DFT results

compound  symmetry  case  method  remark  formation energy [eV per atom]
AgRu4MoNbTi  P4mm, #99  2/2 SL  BLYP  doubtful: it includes the strain energy of another functional's geometry  -0.09
ordered Pd2Al1.5Ga1.5  P2/m, #10  1/1 SL  DFT-r2SCAN  -  -0.68